Task: estimate the RPBE result for selenium substituting for oxygen (next to 2 Nb and 1 W) in monoclinic Nb2WVO8 (niobium tungsten vanadium oxide) (P2/m, no. 10) (1/16 substitution) (remark: doubtful: it includes the strain energy of another functional's geometry).
Answer: substitution energy 5.41 eV

Task: estimate the PET-OMAD-S (machine-learned potential) result for aluminum substituting for cadmium in tetragonal CdZnS2 (cadmium zinc sulfide) (P-4m2, no. 115) (1/8 substitution).
Answer: substitution energy -0.54 eV

Q: What does MACE-MPA-0+D3(BJ) (machine-learned potential) give for carbon substituting for nitrogen in cubic spinel germanium nitride (1/16 substitution)?
A: The substitution energy is 2.48 eV.

Q: What does PBE+D3(BJ) give for phosphorus substituting for tellurium in trigonal WMoSe3Te (P3m1, no. 156) (1/4 substitution)?
A: The substitution energy is 0.40 eV.

Q: What does SevenNet-l3i5 (machine-learned potential) give for bromine substituting for sulfur (next to 3 Sn) in trigonal Sn2PtS4Se2 (P-3m1, no. 164) (1/16 substitution) (remark: doubtful: it includes the strain energy of another functional's geometry)?
A: The substitution energy is -0.54 eV.

Q: What does PET-OMat-S (machine-learned potential) give for nitrogen substituting for phosphorus (site 3 of 3) in monoclinic In4P3As (Pm, no. 6) (1/12 substitution)?
A: The substitution energy is 1.22 eV.

Q: What does SevenNet-l3i5 (machine-learned potential) give for Te substituting for I in a sheet of HfNI (1 in 8)?
A: The substitution energy is 1.10 eV.

Q: What does PET-OMat-S (machine-learned potential) give for silicon substituting for phosphorus in orthorhombic InAlPSb (Pmm2, no. 25) (1/8 substitution)?
A: The substitution energy is 1.22 eV.

Task: estimate the DFT (PBEsol) result for nitrogen substituting for carbon in 3C-silicon carbide (F-43m, no. 216) (1/16 substitution).
Answer: substitution energy -0.92 eV

Q: What does DFT (PBEsol) give for potassium substituting for lanthanum in hexagonal LaVGe3 (lanthanum vanadium germanide) (P63/mmc, no. 194) (1/6 substitution)?
A: The substitution energy is 2.67 eV.

Task: estimate the DFT (PBEsol) result for aluminum substituting for zinc (site 4 of 5) in monoclinic Zn5S4Se (Cm, no. 8) (1/15 substitution).
Answer: substitution energy 1.12 eV

Task: estimate the DFT (PBE) result for Ge substituting for As in GaAlAsSb (R3m) (under +0.8% of biaxial strain in the (0001) plane (on the ordered crystal's own axes), 1 in 7) (remark: doubtful).
Answer: substitution energy 1.02 eV